Calculated properties

ZrGa2Al3 (C2/c) by r2SCAN => nearest neighbours (Ga–Al) 2.59 Å, nearest neighbours (Zr–Al) 2.81 Å
Sr2AgZn4Al3 (P-4m2) by r2SCAN => nearest neighbours (Zn–Al) 2.57 Å, nearest neighbours (Ag–Zn) 2.62 Å, nearest neighbours (Sr–Al) 3.39 Å
Hf4Mo2C3As3 (C2/c) by r2SCAN => nearest neighbours (Mo–C) 2.18 Å, nearest neighbours (Hf–C) 2.28 Å, nearest neighbours (Mo–As) 2.67 Å
CuCoAlO4 (P41) by r2SCAN+U => nearest neighbours (Al–O) 1.89 Å, nearest neighbours (Cu–O) 1.89 Å, nearest neighbours (Co–O) 1.91 Å
NbIrSi (P21/m) by r2SCAN => nearest neighbours (Ir–Si) 2.38 Å, nearest neighbours (Nb–Si) 2.64 Å
Sc3Zn8 (Immm) by r2SCAN => nearest neighbours (Zn–Zn) 2.45 Å, nearest neighbours (Sc–Zn) 2.91 Å
La2AgInSe5 (Pnma) by r2SCAN+rVV10 => nearest neighbours (Ag–Se) 2.57 Å, nearest neighbours (In–Se) 2.65 Å, nearest neighbours (La–Se) 3.05 Å
VFe4Rh (Cmmm) by r2SCAN => nearest neighbours (Fe–Fe) 2.49 Å, nearest neighbours (Fe–Rh) 2.56 Å, nearest neighbours (V–Fe) 2.57 Å